[RPBE + transition-state theory with r²SCAN vibrations] adsorbed hafnium atom on the Al-terminated (101) facet of Al3Hf in the D0_22 phase, bulk-terminated, minimum-surface-energy termination (remark: the same calculation in r2SCAN missed its lab check on pure metals' adatoms; its lowest form is Hf on Al's site plus Al adatom): log10 of the [010]-direction defect diffusion coefficient in cm²/s at 300 °C = -11.0, decimal logarithm of the thickness-weighted surface mass diffusivity δD in cm³/s at 100 °C, [010] direction, in the stoichiometric crystal = -40.0, decimal logarithm of the thickness-weighted surface mass diffusivity δD in cm³/s at 300 °C, [010] direction, in the stoichiometric crystal = -29.8, decimal logarithm of the thickness-weighted surface mass diffusivity δD in cm³/s at 400 °C, [010] direction, in the stoichiometric crystal = -27.0
[r²SCAN + transition-state theory with r²SCAN vibrations] cubic CoSi2 (Fm-3m, No. 225), vacant Co site (remark: this method missed its lab check on diffusion in compounds; the vibrations may not be converged with the k-points; an unusually small prefactor, for which the harmonic approximation is untested): base-10 logarithm of the defect diffusivity in cm²/s at 300 °C = -25.6
[r²SCAN + transition-state theory with r²SCAN vibrations] Si adatom on the mixed Ca/Si-terminated CaSi(001) surface (CrB structure), unreconstructed surface (remark: this method missed its lab check on pure metals' adatoms; uses lower magnetic states in which it wasn't relaxed; this ideal face wouldn't be stable in equilibrium): log10 of the [100]-direction defect diffusion coefficient in cm²/s at 300 °C = -15.1, decimal logarithm of the thickness-weighted surface mass diffusivity δD in cm³/s at 100 °C, [100] direction, in the stoichiometric crystal = -33.0, decimal logarithm of the thickness-weighted surface mass diffusivity δD in cm³/s at 300 °C, [100] direction, in the stoichiometric crystal = -24.5, decimal logarithm of the thickness-weighted surface mass diffusivity δD in cm³/s at 400 °C, [100] direction, in the stoichiometric crystal = -22.2
[RPBE + transition-state theory with r²SCAN vibrations] single rhodium atom adsorbed on the Si-terminated (110) facet of RhSi in the B20 structure, bulk-terminated, minimum-surface-energy termination (remark: the same calculation in r2SCAN missed its lab check on pure metals' adatoms; a lower path may exist; uses lower magnetic states in which it wasn't relaxed): log10 of the surface-defect hopping diffusivity in cm²/s at 300 °C, transverse to [001] = -13.1, log10 of the surface mass-transport diffusivity δD (cm³/s) at 100 °C across [001], stoichiometric crystal = -40.3, log10 of the surface mass-transport diffusivity δD (cm³/s) at 300 °C across [001], stoichiometric crystal = -30.0, log10 of the surface mass-transport diffusivity δD (cm³/s) at 400 °C across [001], stoichiometric crystal = -27.2
[r²SCAN + transition-state theory with r²SCAN vibrations] single hafnium atom adsorbed on the Si-terminated (021) facet of HfSi2 in the C49 structure, unreconstructed surface (remark: this method missed its lab check on pure metals' adatoms; a lower path may exist; uses lower magnetic states in which it wasn't relaxed; another, rearranged cut of this plane is lower; this ideal face wouldn't be stable in equilibrium): log10 of the surface-defect hopping diffusivity in cm²/s at 300 °C, transverse to [100] = -19.4, log10 of the surface mass-transport diffusivity δD (cm³/s) at 100 °C across [100], stoichiometric crystal = -64.6, log10 of the surface mass-transport diffusivity δD (cm³/s) at 300 °C across [100], stoichiometric crystal = -45.3, log10 of the surface mass-transport diffusivity δD (cm³/s) at 400 °C across [100], stoichiometric crystal = -39.9
[RPBE + transition-state theory with r²SCAN vibrations] Ru (P63/mmc), Ru divacancy (remark: the same calculation in r2SCAN missed its lab check on diffusion in compounds, but not in pure metals): log10 of the defect diffusivity in the basal plane in cm²/s at 300 °C = -13.5
[PBEsol + transition-state theory with r²SCAN vibrations] Al adatom on Al/Sc-terminated C15 Al2Sc(110), bulk-terminated, minimum-surface-energy termination (remark: the same calculation in r2SCAN missed its lab check on pure metals' adatoms; a lower path may exist; this ideal face wouldn't be stable in equilibrium): log10 of the surface-defect hopping diffusivity in cm²/s at 300 °C, transverse to [-110] = -17.2
[PBEsol + transition-state theory with r²SCAN vibrations] Al3Y (P63/mmc), Y on Al's site paired with one Al vacancy (remark: the same calculation in r2SCAN missed its lab check on diffusion in compounds): log10 of the defect diffusivity in the basal plane in cm²/s at 300 °C = -21.1